Computed values

With r²SCAN+rVV10 with HSE06 band edges, we obtain for tetragonal ZnF2(100) covered by cubic PbSe(100) a valence band offset Ev(PbSe) − Ev(ZnF2) of 4.68 eV and a conduction band offset Ec(PbSe) − Ec(ZnF2) of -1.16 eV.
Calculations on α-Li3N(10-10) with a cubic FeNi3(110) overlayer with r²SCAN+rVV10 (remark: this method failed a lab check: work of separation) yield a work per unit area to separate the interface into two free surfaces of 2.04 J/m2.
With r²SCAN+rVV10, we obtain for P-3m1 Nd2O2Se(0001) on P63/mmc WSe2(0001) a work per unit area to separate the interface into two free surfaces of 0.360 J/m2, a shortest interatomic distance across the interface of 3.20 Å and an interfacial dipole of -0.0177 eV.
With r²SCAN+rVV10 with HSE06 band edges, we obtain for a cubic LaPt2(100) contact to TiO2(112) (I4_1/amd) (remark: this method failed a lab check: a barrier's change between two metals on one substrate) an electron barrier height of 0.164 eV and a hole barrier height of 3.43 eV.